Computed values

Q: What does PET-OMat-S (machine-learned potential) give for Al3 As6 Ga1 In2 in P3m1?
A: The polycrystalline shear modulus in the Voigt-Reuss-Hill approximation is 32.56 GPa, the Young's modulus (Voigt–Reuss–Hill average) is 82.35 GPa, the elastic constant C11 is 104.3 GPa, the elastic constant C12 is 40.85 GPa, the elastic constant C13 is 28.09 GPa and the elastic constant C33 is 122.7 GPa.

Q: What does DFT-PBEsol give for Ca2 Sb1 in I4/mmm?
A: The polycrystalline shear modulus in the Voigt-Reuss-Hill approximation is 27.24 GPa, the Young's modulus (Voigt–Reuss–Hill average) is 65.65 GPa, the elastic constant C11 is 65.42 GPa, the elastic constant C12 is 17.39 GPa, the elastic constant C13 is 19.09 GPa and the elastic constant C33 is 97.78 GPa.

Q: What does PET-OMat-S (machine-learned potential) give for Ag1 Al1 Co2 in Fm3̄m?
A: The polycrystalline shear modulus in the Voigt-Reuss-Hill approximation is 40.00 GPa, the Young's modulus (Voigt–Reuss–Hill average) is 110.2 GPa, the elastic constant C11 is 164.5 GPa, the elastic constant C12 is 142.7 GPa, the elastic constant C44 is 87.80 GPa and the Poisson's ratio from the Hill-averaged bulk and shear moduli is 0.378.

Q: What does MACE-MPA-0 (machine-learned potential) give for Cr1 Se4 V1 in Imma?
A: The polycrystalline shear modulus in the Voigt-Reuss-Hill approximation is 9.88 GPa and the Young's modulus (Voigt–Reuss–Hill average) is 27.16 GPa.